Computed values

With r2SCAN, we obtain for iridium-193 Mössbauer spectra of tetragonal IrPd₃Pt₁₂ (space group P4/mmm) a Mössbauer quadrupole splitting of iridium of 0.34 mm/s, an Ir-site Vzz of 2.21 ×10²¹ V/m² and an Ir quadrupolar asymmetry parameter ηQ of 0.00. With r2SCAN, we obtain for iridium-193 Mössbauer spectra of monoclinic Rh₆Ir₂Pt (space group C2/m) a Mössbauer quadrupole splitting of iridium of -0.11 mm/s, an Ir-site Vzz of -0.69 ×10²¹ V/m² and an Ir quadrupolar asymmetry parameter ηQ of 0.64. Calculations on gold-197 Mössbauer spectra of tetragonal Pt₉Cu₂Au (space group P4/mmm) with r2SCAN yield a Mössbauer quadrupole splitting of gold of 0.26 mm/s, an Au-site Vzz of 2.48 ×10²¹ V/m² and an Au quadrupolar asymmetry parameter ηQ of 0.00. Calculations on gold-197 Mössbauer spectra of monoclinic AuInS (space group P2₁/c) with r2SCAN yield a Mössbauer quadrupole splitting of gold of 3.79 mm/s, an Au-site Vzz of 35.0 ×10²¹ V/m² and an Au quadrupolar asymmetry parameter ηQ of 0.37.